First-principles data

We ran DFT-r2SCAN on Y6Co2Te (Immm) and found that its spin polarisation at Fermi level is -9 %.

We ran DFT-r2SCAN on Ra2Cu2O3 (C2/m) and found that its hole mass (at 8° from c) is 3.9 m_e, its hole mass (along b) is 6.8 m_e and its hole mass (at 8° from the normal to the bc plane) is 16 m_e.

When C14H8Br2O2 (P21212) is calculated with r2SCAN+rVV10, the mean Bader charge (C) is 0.12 e, the mean Bader charge (H) is 0.10 e, the mean Bader charge (O) is -1.16 e and the mean Bader charge (Br) is -0.08 e.

We ran r2SCAN shifted to the HSE06 gap on Na3BiO4 (P2/c) and found that its refractive index at 589 nm (at 9° from a) is 1.94, its refractive index at 589 nm (along b) is 2.02 and its refractive index at 589 nm (nearly perpendicular to the ab plane) is 2.04.